DFT (PBEsol) gives a neutral tin-site vacancy in SnLaMg (I4/mmm) (30-atom cell, from the pure elements) a formation energy of 2.7 eV.

hybrid DFT (HSE06) predicts that CdPb4TeS4 (Immm) has a density of 7.437 g/cm³, a mean distance to the nearest neighbour of 2.939 Å, a lattice constant a of 4.246 Å, a lattice constant b of 5.957 Å, a lattice constant c of 21.14 Å and a mean distance from Te to its 6 nearest neighbours of 3.086 Å.

DD-PBE0 predicts that substitutional calcium on the titanium site in ramsdellite-type titania (6.25% Ca) (remark: doubtful) has a net spin moment of the cell of 2 μB.

DFT (r2SCAN) gives WMoCuYO8 (P1) a computed band gap of 1.0 eV.

DFT (PBEsol) gives a neutral Al-on-Sb antisite (site 4 of 4) in GaAl3Sb4 (P3m1) (32-atom cell, from the pure elements) (remark: doubtful) a formation energy of 2.2 eV.

DFT (PBEsol) predicts that Zr4OsRu3Fe4Sn4 (P-43m) has a volume of 16 Å³/atom.

LC-ωPBE predicts that Pd3K3Rb3SiC5 (P3) (far pair) (remark: doubtful: it includes the strain energy of another functional's geometry) has an interaction energy of the pair (negative for attraction) of -0.378 eV.

DFT (r2SCAN) gives the (11-20) surface of Ti2Co3Al2 (R3m) (6.9 Å film) (remark: doubtful: the cells may differ in a second way, such as a distortion that only some of them made, so their differences needn't come from the stated change) a density of states within about 0.2 eV of the Fermi level of 0.659 states/eV per atom.